Simulation summary

[r²SCAN] Ni2AcTbSi4 (space group Amm2): formation energy = -0.77 eV per atom
[r2SCAN+rVV10] IrLaGe3 (space group I4mm): formation energy = -0.79 eV per atom
[r²SCAN] LaThN2 (space group P63/mmc): formation energy = -1.67 eV per atom
[r²SCAN] Pb2Pt (space group Fm-3m): formation energy = -0.23 eV per atom
[r2SCAN+rVV10] SnSr2F6 (space group Cmcm): formation energy = -3.65 eV per atom
[GGA-PBEsol] CaNa2Cl4 (space group Pbam): formation energy = -2.11 eV per atom
[r²SCAN] AlW2B4 (space group Immm): formation energy = -0.18 eV per atom
[r²SCAN] ilmenite-type zinc metatitanate (space group R-3): formation energy = -2.65 eV per atom [lab value: formation enthalpy = -2.681 eV/atom (298 K)]
[r2SCAN+rVV10] LuSI (space group R-3m): formation energy = -1.94 eV per atom
[r2SCAN+rVV10] YNaPo2 (space group R-3m): formation energy = -1.29 eV per atom
[r2SCAN+rVV10] InZnIO6 (space group P42nm): formation energy = -1.11 eV per atom
[r2SCAN+rVV10] Ba2YInTe5 (space group Cmc21): formation energy = -1.57 eV per atom
[r²SCAN] wurtzite BP (space group P63mc): formation energy = -0.47 eV per atom [lab value: BP (phase not stated): formation enthalpy = -27.6 kcal/mol (298 K, crystalline, fluorine bomb calorimetry)]
[r2SCAN+rVV10] V2Cr2Pb5O16 (space group C2): formation energy = -1.91 eV per atom
[r²SCAN] Rh3CuTe6 (space group R-3): formation energy = -0.38 eV per atom
[r2SCAN+rVV10] Au2IrY2 (space group I4/mmm): formation energy = -0.84 eV per atom
[r²SCAN] Cu7Ir (space group Fm-3m): formation energy = 0.03 eV per atom
[vdW-DF-cx] CsIF6 (space group R-3): formation energy = -2.04 eV per atom
[r²SCAN] AcB4O6N (space group Pmn21): formation energy = -2.60 eV per atom
[r²SCAN] Ti2Rh (space group I4/mmm): formation energy = -0.67 eV per atom
[r²SCAN] cubic monocalcium silicate perovskite: formation energy = -3.08 eV per atom [lab value: CaSiO3 (α (cyclowollastonite), P-1): formation enthalpy = -1628.4 kJ/mol (298.15 K)]
[r²SCAN] CdRb2SiO4 (space group I-4): formation energy = -2.19 eV per atom
[r2SCAN+rVV10] ZnTe (zinc telluride): formation energy = -0.53 eV per atom [lab value: formation enthalpy = -120 kJ/mol, or -0.624 eV/atom (zincblende (B3), 298 K)]
[r²SCAN] Lu2Ni2I (space group P63/mmc): formation energy = -0.67 eV per atom
[r2SCAN+rVV10] PaGeSe (space group I4/mmm): formation energy = -1.16 eV per atom
[r2SCAN+rVV10] ThI2F2 (space group R-3m): formation energy = -2.85 eV per atom
[r²SCAN] B-ditantalum pentoxide (space group C2/c): formation energy = -3.09 eV per atom [lab value: Ta2O5 (phase not stated): formation enthalpy = -2090 kJ/mol (298 K)]
[GGA-PBEsol] Al2W4Ti2C5 (space group P-6m2): formation energy = -0.44 eV per atom
[r2SCAN+rVV10] LaBiOSeS (space group P4/nmm): formation energy = -1.94 eV per atom
[r²SCAN] Hf4Hg4C3 (space group R-3m): formation energy = -0.66 eV per atom
[r2SCAN+rVV10] half-Heusler HfRhSb (space group F-43m): formation energy = -1.05 eV per atom
[r²SCAN] delafossite RhAgO2: formation energy = -0.72 eV per atom